## SrHg2InBi intermetallic (C2/m)
DFT (r2SCAN) results
N(E) within ~0.4 eV of E_F: 0.264 states/eV per atom

## Ni4AuAgIn6 intermetallic (P2/m)
r²SCAN+rVV10 results
N(E) within ~0.4 eV of E_F: 0.433 states/eV per atom

## ditungsten boride (W2B) (I4/mcm), tungsten-site gallium (Ga(W)), 1 in 16
hybrid DFT (HSE06) results
N(E) within ~0.4 eV of E_F: 0.377 states/eV per atom

## L12 NbRu3 (Pm-3m), Si substituting for Nb, 25% Si
hybrid DFT (HSE06) results
N(E) within ~0.4 eV of E_F: 0.791 states/eV per atom

## ZrAgAl intermetallic (P63/mmc)
DFT-PBEsol results
N(E) within ~0.4 eV of E_F: 0.725 states/eV per atom

## Pt2In3 (P-3m1)
r²SCAN+SOC results
N(E) within ~0.4 eV of E_F: 0.230 states/eV per atom

## CaLa13Zr2 intermetallic (P4/mmm), far pair
DFT-PBEsol results
N(E) within ~0.4 eV of E_F: 1.495 states/eV per atom

## hafnium nickel selenide Hf6NiSe2 (P31m), neutral nickel self-interstitial (Ni(i)), 27-atom cell
hybrid DFT (HSE06) results
N(E) within ~0.4 eV of E_F: 0.490 states/eV per atom

## LaY5Sb4As2 (P1)
MS-PBEl results
N(E) within ~0.4 eV of E_F: 0.146 states/eV per atom

## Hf3Rh2NiInAl2 (Cm), neutral hafnium monovacancy (V(Hf)) (site 2 of 2), 27-atom cell
WC results
N(E) within ~0.4 eV of E_F: 0.591 states/eV per atom

## Nb3S4 (P63/m), Br substituting for S (6-fold site), 12.5% Br
DFT (r2SCAN) results
N(E) within ~0.4 eV of E_F: 0.328 states/eV per atom

## Ti2NiAl intermetallic (P4/mmm), neutral nickel monovacancy (V(Ni)), 32-atom cell
hybrid DFT (HSE06) results
N(E) within ~0.4 eV of E_F: 0.761 states/eV per atom